Computed values

Task: estimate the transition-state theory on ωB97M-V//r2SCAN+rVV10 result for the reaction O-H* + SiCl4 → O-SiCl3* + HCl (first ligand exchange) on OH-terminated amorphous SiO₂ (4.1 OH/nm²) (A = 1.45 nm² per surface cell) (remark: r2SCAN+rVV10 missed its lab check on barriers; one patch of a glass that a learned potential made).
Answer: log10 of the rate constant of crossing the barrier in s⁻¹ (from the adsorbed state, 300 °C) 0.7 and log10 of the rate constant of crossing the barrier in s⁻¹ (from the adsorbed state, 400 °C) 2.2

Task: estimate the transition-state theory on HSE06-D3(BJ)//r2SCAN+rVV10 result for the reaction H2O(g) → OH* + H* (dissociative adsorption) at the two atoms of the upper terrace's last dimer (bare Si and bare Si) on clean Si(001)-2×1 with rebonded SB steps (4.73 nm² cell) (remark: r2SCAN+rVV10 missed its lab check on barriers; the steps were kept buckled, though a level form with spins is lower in some methods).
Answer: log10 of the rate constant of crossing the barrier in s⁻¹ (from the adsorbed state, 1000 °C) 11.1

Q: What does transition-state theory on rev-vdW-DF2//r2SCAN+rVV10 give for the reaction Cl* + H* → HCl(g) (recombinative desorption) with one atom from each of two neighbouring top atoms that aren't dimerised (SiH-Cl and SiH-H) on Ge(001)-(2×1) with first-layer atoms of Si and all other surface sites capped by H (A = 2.56 nm² per surface cell) (remark: r2SCAN+rVV10 missed its lab check on barriers; a lower path may exist)?
A: The log10 of the rate constant of crossing the barrier in s⁻¹ (300 °C) is -3.6, the log10 of the rate constant of crossing the barrier in s⁻¹ (400 °C) is -1.2 and the log10 of the rate constant of crossing the barrier in s⁻¹ (500 °C) is 0.7.